First-principles data

Y(BF4)3 in Fm-3c | r2SCAN meta-GGA | theoretical density: 2.55 g/cm3 | energy relative to competing phases: 30 meV per atom | cohesive energy: 5.46 eV atom⁻¹
Al2SnO4 in Ama2, N on O's site | the study of a defect in HSE06 (with r²SCAN's lattice and size correction) | HSE06 donor charge transition level below the conduction band minimum: 3.72 eV | HSE06 defect acceptor level above the VBM: 1.32 eV | min(E_T − E_V, E_C − E_T) for the deepest defect level in HSE06: 1.32 eV